DFT results

When cubic Mn$_{7}$O$_{12}$ (Im-3) is calculated with r²SCAN+U, the volume per atom is 10 Å3/atom.

We ran r2SCAN meta-GGA on triclinic PrRbHP$_{3}$O$_{10}$ (P-1) and found that its energy separation ΔE to the next valence band is 0.09 eV.

We ran r²SCAN+rVV10 on monoclinic HfInAgTe$_{3}$ (P2$_{1}$/m) and found that its energy above hull (E$_{hull}$) is 79 meV atom⁻¹, its cohesive energy E$_{c}$ is 3.89 eV/atom, its mass density is 7.48 g cm⁻³ and its SOC-corrected formation energy is -0.550 eV/atom.

When Sr2Pt3GaSi4 (P-4m2) is calculated with r2SCAN meta-GGA, the ħω_p (intraband, unscreened) is 5.13 eV, the smallest eigenvalue of the unscreened plasma frequency tensor is 3.22 eV, the energy of the lowest-lying plasmon is 15.77 eV, the plasmonic figure of merit −ε′/ε″ at 633 nm is 0.51, the absorptance averaged over the solar spectrum in the opaque limit is 38 % and the VLT (10 nm film) is 33 %.

When monoclinic Al$_{3}$Ru$_{2}$La$_{2}$ (C2/m) is calculated with r2SCAN meta-GGA, the CIE 1976 lightness is 78, the a* is 2, the colour coordinate b* is 2 and the metric chroma C*$_{ab}$ is 3.

When triclinic PuCsH$_{2}$Br$_{8}$ (P-1) is calculated with r²SCAN+rVV10, the magnitude of the spin contribution to the plutonium magnetic moment in the presence of SOC is 3.24 μ_B.

When monoclinic potassium chromium trifluoride is calculated with r²SCAN+U, the electron effective mass along a is 1.5 m0, the m$_{e}$* (⊥ ab) is 13 m0 and the electron effective mass along b is 14 m0.

We ran r²SCAN+rVV10 on Sr6TeSe3S2 (C2/m) and found that its C$_{44}$ is 46.0 GPa, its C$_{55}$ is 26.4 GPa, its C$_{66}$ is 23.9 GPa, its C$_{15}$ is 10.3 GPa, its C$_{25}$ is -5.4 GPa and its C$_{35}$ is -4.9 GPa.